Simulation summary

PET-OMat-S (machine-learned potential) run on ordered Cd0.5Zn0.5Te [R3m], Te_Cd× center (site 4 of 4), 48-atom host supercell, chemical potentials taken from the elemental phases finished: formation enthalpy = 2.13 eV
DFT-PBEsol run on Ag2CuSe4Sn [I-4], Ag_i× center, 32-atom host supercell, chemical potentials taken from the elemental phases finished: formation enthalpy = 0.28 eV
PET-OMat-S+D3(BJ) (machine-learned potential) run on SbTeCl [P3m1], neutral Cl vacancy, 27-atom cell, from the pure elements finished: formation enthalpy = 2.33 eV
SevenNet-l3i5 (machine-learned potential) run on BeSe2Zn [P-4m2], Be_i× center, 32-atom host supercell, chemical potentials taken from the elemental phases finished: formation enthalpy = 1.27 eV
r2SCAN+rVV10 run on BaCaMnTe3 [Cmcm], Ca_Ba× center, 36-atom host supercell, chemical potentials taken from the elemental phases (remark: not the ground state) finished: formation enthalpy = 1.12 eV
DFT-r2SCAN run on Cu6Pt5 [P1], V_Pt× center (site 2 of 5), supercell of 33 atoms, under platinum-rich conditions finished: formation enthalpy = 1.33 eV
DFT-HSE06 run on LaCoAs2 [I4/mmm], neutral As vacancy (4-fold site), 32-atom cell, from the pure elements (remark: doubtful: it includes the strain energy of another functional's geometry) finished: formation enthalpy = 0.50 eV
SOGGA run on Rb4IrO4 [C2/m], neutral O interstitial, 36-atom cell, from the pure elements (remark: doubtful: it includes the strain energy of another functional's geometry) finished: formation enthalpy = -0.59 eV
DFT-r2SCAN run on C7Hf4Zr3 [R-3m], V_Zr× center (site 1 of 2), 42-atom host supercell, chemical potentials taken from the elemental phases finished: formation enthalpy = 9.79 eV
MACE-MPA-0 (machine-learned potential) run on AuPdScZn [F-43m], Pd_Zn× center, 32-atom host supercell, chemical potentials taken from the elemental phases finished: formation enthalpy = -0.14 eV
DFT-r2SCAN run on ordered CdS0.25Te0.75 [P-4m2], S_Te× center (site 1 of 2), 32-atom host supercell, chemical potentials taken from the elemental phases finished: formation enthalpy = -0.37 eV
DFT-r2SCAN run on Nb2S7SeSn2 [P3m1], S_Sn× center (site 2 of 2), 36-atom host supercell, chemical potentials taken from the elemental phases (remark: doubtful: it includes the strain energy of another functional's geometry) finished: formation enthalpy = 2.99 eV